| Formula | Symmetry | System | Theory | Remark | Result |
|---|---|---|---|---|---|
| AgAu3Sn | Cm | - | PBEsol | - | transverse speed of sound in a polycrystal 1.181 km/s; elastic Debye temperature 152.3 K |
| Hf5Zr3N2 | C2/c | neutral Hf vacancy (12-fold site), 40-atom cell, from the pure elements | HSE06 | doubtful: it includes the strain energy of another functional's geometry | formation energy 2.53 eV |
| dicopper oxide | Pn-3m | ruthenium at the copper position, 1/16 substitution | PBEsol+DMFT | doubtful: the run may have ended in a false, metastable or unconverged electronic or spin state | largest lasting moment of a d shell in the paramagnet 2.849 μB; largest instantaneous moment of a d shell 3.021 μB |
| TaNbN2 | Imm2 | - | SevenNet-l3i5 (machine-learned potential) | - | formation energy -0.98 eV per atom |